We ran transition-state theory on r2SCAN+rVV10 on the reaction Ru(tmm)(CO)3 → Ru(tmm)(CO)2* + CO* (Ru(tmm)(CO)3 = tricarbonyl(trimethylenemethane)ruthenium) at a full inhibitor layer of butyl(dimethylamino)dimethylsilane (bound by SiMe2(nBu)(NMe2) → SiC8H20N* + ½ H2; 1.9 per nm²), less one molecule per cell, on clean (0001) facet of Ru (1.57 nm² supercell, gas pressure 10 Pa) (remark: not checked against measurements; with estimated vibrations) and found that its Arrhenius activation energy of the reaction from the adsorbed state (250 °C) is 0.21 eV, its log10 of the prefactor of the reaction from the adsorbed state in s⁻¹ (250 °C) is 13.1, its log10 of the rate constant of the reaction from the adsorbed state in s⁻¹ (250 °C) is 11.1, its log10 of the reverse rate constant in s⁻¹ (250 °C) is 12.5 and its log10 of the forward rate per site in s⁻¹, ignoring the reverse reaction (250 °C) is 4.2. We ran transition-state theory on r2SCAN+rVV10 on the reaction Mo(MeCp)(CO)2(NO) → O* + C8H7MoNO2* (Mo(MeCp)(CO)2(NO) = dicarbonyl(methylcyclopentadienyl)(nitrosyl)molybdenum) at a full inhibitor layer of aniline (bound by aniline → C6H6N* + ½ H2; 4.5 per nm²) on pristine TiN(100) (1.78 nm² supercell, gas pressure 10 Pa) (remark: not checked against measurements; from a constrained structure, not a true saddle; its electronic state is in doubt; with estimated vibrations) and found that its Arrhenius activation energy of the reaction from the adsorbed state (250 °C) is 3.38 eV, its log10 of the prefactor of the reaction from the adsorbed state in s⁻¹ (250 °C) is 10.5 and its log10 of the rate constant of the reaction from the adsorbed state in s⁻¹ (250 °C) is -22.1. We ran transition-state theory on rev-vdW-DF2//r2SCAN+rVV10 on the reaction Ru(dmbd)(CO)3 → Ru(dmbd)(CO)2* + CO (Ru(dmbd)(CO)3 = tricarbonyl(2,3-dimethylbutadiene)ruthenium) on amorphous HfO2 surface with 6.7 F atoms per nm² (1.19 nm² supercell, gas pressure 10 Pa) (remark: this method missed its lab check on sticking probabilities; one patch of a glass that a learned potential made; the slab has a lower form) and found that its Arrhenius activation energy of the reaction from the adsorbed state (250 °C) is 1.31 eV, its log10 of the rate constant of the reaction from the adsorbed state in s⁻¹ (250 °C) is 0.6, its log10 of the reverse rate constant in s⁻¹ (250 °C) is 10.2 and its log10 of the reaction probability per collision (250 °C) is -10.6. We ran transition-state theory on rev-vdW-DF2//r2SCAN+rVV10 on the reaction C4H7O2* + H2 → nPrCOOH + H* at a full inhibitor layer of butanoic acid (bound by nPrCOOH + OH* → C4H7O2* + H2O; 0.7 per nm²) on SiOCH, modeled as methylated amorphous SiO2 with 2.8 Si-CH3 and 1.4 OH per nm² (1.45 nm² supercell, gas pressure 10 Pa) (remark: r2SCAN+rVV10 missed its lab check on layers' densities and losses; one patch of a glass that a learned potential made; the slab may have a lower form) and found that its Arrhenius activation energy of the reaction from the adsorbed state (250 °C) is 1.49 eV, its log10 of the rate constant of the reaction from the adsorbed state in s⁻¹ (250 °C) is -4.9, its log10 of the reverse rate constant in s⁻¹ (250 °C) is 4.8, its Arrhenius activation energy of desorption of the gaseous product (250 °C) is 0.43 eV, its log10 of the rate constant of desorption of the gaseous product in s⁻¹ (250 °C) is 12.6 and its log10 of the reaction probability per collision (250 °C) is -16.8. We ran transition-state theory on rev-vdW-DF2//r2SCAN+rVV10 on the reaction HfCl4 → HfCl3* + Cl* at a full inhibitor layer of butanethiol (bound by BuSH → C4H9S* + H*; 3.6 per nm²), less one molecule per cell, on bare CoSi2(111), ending in a Si-Co-Si trilayer (1.10 nm² cell, gas at 10 Pa) (remark: not checked against measurements; from a constrained structure, not a true saddle; the top may be a constrained point on the way into the layer; with estimated vibrations) and found that its Arrhenius activation energy of the reaction from the adsorbed state (250 °C) is 0.36 eV, its log10 of the rate constant of the reaction from the adsorbed state in s⁻¹ (250 °C) is 9.6, its log10 of the reverse rate constant in s⁻¹ (250 °C) is 8.9 and its log10 of the forward rate per site in s⁻¹, ignoring the reverse reaction (250 °C) is 1.6. When the reaction RuO4 → RuO3* + O* at a full inhibitor layer of 1-octanethiol (bound by OctSH → C8H17S* + ½ H2; 6.1 per nm²), less one molecule per cell, on clean (111) facet of Cu (1.48 nm² supercell, gas pressure 10 Pa) is calculated with transition-state theory on optB88-vdW//r2SCAN+rVV10 (remark: not checked against measurements; an unconfirmed saddle; its electronic state is in doubt; with estimated vibrations), the Arrhenius activation energy of the reaction from the adsorbed state (250 °C) is 0.77 eV, the log10 of the rate constant of the reaction from the adsorbed state in s⁻¹ (250 °C) is 5.8, the log10 of the reverse rate constant in s⁻¹ (250 °C) is 11.8 and the log10 of the forward rate per site in s⁻¹, ignoring the reverse reaction (250 °C) is 4.2. We ran transition-state theory on rev-vdW-DF2//r2SCAN+rVV10 on the reaction Mo(cht)(CO)2* + H2 → MoH(CO)2(cht·H)* (and then MoC9H10O2 leaves to the gas) on Si(100)-(2×1), with one H on each dimer atom, carrying the product of Mo(cht)(CO)3 → Mo(cht)(CO)2* + CO (1.18 nm² cell, gas at 10 Pa) (remark: not checked against measurements; with estimated vibrations) and found that its Arrhenius activation energy of the reaction from the adsorbed state (250 °C) is 1.14 eV, its log10 of the rate constant of the reaction from the adsorbed state in s⁻¹ (250 °C) is -0.1, its log10 of the reverse rate constant in s⁻¹ (250 °C) is 9.3 and its log10 of the reaction probability per collision (250 °C) is -12.5. We ran transition-state theory on rev-vdW-DF2//r2SCAN+rVV10 on the reaction Ru(EtCp)2 → C14H17Ru* + H* (by C-H scission; Ru(EtCp)2 = bis(ethylcyclopentadienyl)ruthenium) at a full inhibitor layer of butanethiol (bound by BuSH → C4H9S* + ½ H2; 6.1 per nm²), less one molecule per cell, on clean (110) facet of W (1.48 nm² supercell, gas pressure 10 Pa) (remark: not checked against measurements; an unconfirmed saddle; the reference layer relaxed to a lower form; with estimated vibrations) and found that its Arrhenius activation energy of the reaction from the adsorbed state (250 °C) is 1.35 eV, its log10 of the rate constant of the reaction from the adsorbed state in s⁻¹ (250 °C) is -0.4, its log10 of the reverse rate constant in s⁻¹ (250 °C) is 9.0 and its log10 of the reaction probability per collision (250 °C) is -14.6. When the reaction C11H19O2* + H2 → Hthd + H* at a full inhibitor layer of 2,2,6,6-tetramethyl-3,5-heptanedione (enol) (bound by Hthd + OH* → C11H19O2* + H2O; 1.8 per nm²) on amorphous Al2O3 surface bearing 7.2 OH groups per nm² (1.11 nm² supercell, gas pressure 10 Pa) is calculated with transition-state theory on HSE06-D3(BJ)//r2SCAN+rVV10 (remark: r2SCAN+rVV10 missed its lab check on layers' densities and losses; a higher saddle may lie on the way; crowded by its periodic images; one patch of a glass that a learned potential made; the slab has a lower form), the Arrhenius activation energy of the reaction from the adsorbed state (250 °C) is 1.92 eV, the log10 of the rate constant of the reaction from the adsorbed state in s⁻¹ (250 °C) is -7.6, the log10 of the reverse rate constant in s⁻¹ (250 °C) is 12.9 and the log10 of the reaction probability per collision (250 °C) is -21.2.